## TiNbAlC (112̄0) surface (P6̄m2), thickness t = 7.7 Å
PBE results
D(E) averaged from about 0.2 eV below to about 0.2 eV above EF: 0.593 states/eV per atom

## WMoO₂S₂ (P6̄m2), Sb on the Mo site, -1% biaxial strain in the (0001) plane (indexed on the ordered cell), 1 in 4
LDA results
D(E) averaged from about 0.4 eV below to about 0.4 eV above EF: 0.303 states/eV per atom

## ordered NbBr₂.₅Cl₁.₅ (Cm)
r2SCAN+D3(BJ)-ATM results
theoretical VBM–CBM gap: 1.1 eV

## ZrHfN2 (P-6m2)
HSE06 results
theoretical VBM–CBM gap: 0.0 eV